First-principles data

1. FeMo2Ta3 [P4/mmm]: EAM (force field) V/N 15.9 Å³/atom